Calculated properties

Rb2MgH4 in Pnma, no. 62; an optimally tuned hybrid (PBE-based); tuned fraction of short-range exact exchange 49.0 %; position variance ⟨r²⟩ − ⟨r⟩² of the tuning Wannier function 3.93 Å²
RbCuO in Cmcm, no. 63; an optimally tuned hybrid (PBE-based); tuned fraction of short-range exact exchange 26.3 %; position variance ⟨r²⟩ − ⟨r⟩² of the tuning Wannier function 1.07 Å²
NOBr in Pnma; an optimally tuned hybrid (PBE-based); tuned fraction of short-range exact exchange 39.0 %; position variance ⟨r²⟩ − ⟨r⟩² of the tuning Wannier function 2.91 Å²
TlBe2F5 in P4_132, no. 213; an optimally tuned hybrid (PBE-based); tuned fraction of short-range exact exchange 63.7 %; position variance ⟨r²⟩ − ⟨r⟩² of the tuning Wannier function 0.97 Å²
tetragonal BiOI in P4/nmm; an optimally tuned hybrid (PBE-based); tuned fraction of short-range exact exchange 33.4 %; position variance ⟨r²⟩ − ⟨r⟩² of the tuning Wannier function 3.31 Å²
RbPF6 in P6_3mc, no. 186; an optimally tuned hybrid (PBE-based); tuned fraction of short-range exact exchange 54.8 %; position variance ⟨r²⟩ − ⟨r⟩² of the tuning Wannier function 3.12 Å²
Rb2CuSbBr6 in Fm-3m, no. 225; an optimally tuned hybrid (PBE-based); tuned fraction of short-range exact exchange 41.8 %; position variance ⟨r²⟩ − ⟨r⟩² of the tuning Wannier function 1.82 Å²
Hg3SnF6 in C2/m, no. 12; an optimally tuned hybrid (PBE-based); tuned fraction of short-range exact exchange 45.8 %; position variance ⟨r²⟩ − ⟨r⟩² of the tuning Wannier function 3.24 Å²
ZnZr(BO3)2 in R-3; an optimally tuned hybrid (PBE-based); tuned fraction of short-range exact exchange 30.5 %; position variance ⟨r²⟩ − ⟨r⟩² of the tuning Wannier function 0.92 Å²
PbPd2O6 in P-31m, no. 162; an optimally tuned hybrid (PBE-based); tuned fraction of short-range exact exchange 12.6 %; position variance ⟨r²⟩ − ⟨r⟩² of the tuning Wannier function 2.96 Å²
rock salt BaSe in Fm-3m, no. 225; an optimally tuned hybrid (PBE-based); tuned fraction of short-range exact exchange 38.8 %; position variance ⟨r²⟩ − ⟨r⟩² of the tuning Wannier function 2.85 Å²
Rb2K4O3 in C2/m; an optimally tuned hybrid (PBE-based); tuned fraction of short-range exact exchange 25.0 %; position variance ⟨r²⟩ − ⟨r⟩² of the tuning Wannier function 1.50 Å²
MgSeO3 in Pnma, no. 62; an optimally tuned hybrid (PBE-based); tuned fraction of short-range exact exchange 27.6 %; position variance ⟨r²⟩ − ⟨r⟩² of the tuning Wannier function 0.95 Å²
La2MgSnO6 in P21/c; an optimally tuned hybrid (PBE-based); tuned fraction of short-range exact exchange 24.8 %; position variance ⟨r²⟩ − ⟨r⟩² of the tuning Wannier function 1.34 Å²
Ba2IF3 in P-3m1, no. 164; an optimally tuned hybrid (PBE-based); tuned fraction of short-range exact exchange 50.4 %; position variance ⟨r²⟩ − ⟨r⟩² of the tuning Wannier function 2.42 Å²
CsCuBr2 in C2/c, no. 15; an optimally tuned hybrid (PBE-based); tuned fraction of short-range exact exchange 31.3 %; position variance ⟨r²⟩ − ⟨r⟩² of the tuning Wannier function 1.91 Å²
CdS2O7 in P2_1/c, no. 14; an optimally tuned hybrid (PBE-based); tuned fraction of short-range exact exchange 36.4 %; position variance ⟨r²⟩ − ⟨r⟩² of the tuning Wannier function 2.24 Å²
WOBr4 in I4, no. 79; an optimally tuned hybrid (PBE-based); tuned fraction of short-range exact exchange 30.1 %; position variance ⟨r²⟩ − ⟨r⟩² of the tuning Wannier function 2.10 Å²
baddeleyite-type NbON in P21/c; an optimally tuned hybrid (PBE-based); tuned fraction of short-range exact exchange 11.7 %; position variance ⟨r²⟩ − ⟨r⟩² of the tuning Wannier function 2.03 Å²
CsH4F5 in Fdd2; an optimally tuned hybrid (PBE-based); tuned fraction of short-range exact exchange 50.5 %; position variance ⟨r²⟩ − ⟨r⟩² of the tuning Wannier function 0.93 Å²
YPaO4 in R-3m, no. 166; an optimally tuned hybrid (PBE-based); tuned fraction of short-range exact exchange 23.9 %; position variance ⟨r²⟩ − ⟨r⟩² of the tuning Wannier function 1.45 Å²
NaBa2VO4(O2) in I4/mcm; an optimally tuned hybrid (PBE-based); tuned fraction of short-range exact exchange 37.0 %; position variance ⟨r²⟩ − ⟨r⟩² of the tuning Wannier function 2.59 Å²
CsPaO3 in Pm-3m, no. 221; an optimally tuned hybrid (PBE-based); tuned fraction of short-range exact exchange 21.3 %; position variance ⟨r²⟩ − ⟨r⟩² of the tuning Wannier function 1.85 Å²
Cs2PtI6 in Fm-3m, no. 225; an optimally tuned hybrid (PBE-based); tuned fraction of short-range exact exchange 39.5 %; position variance ⟨r²⟩ − ⟨r⟩² of the tuning Wannier function 4.18 Å²